SnTiCo2O6 (R3) | revTPSS (remark: doubtful: it includes the strain energy of another functional's geometry) | energy relative to the composition-weighted average of CoTiO3 and CoSnO3 in their R-3 forms 26.68 meV per atom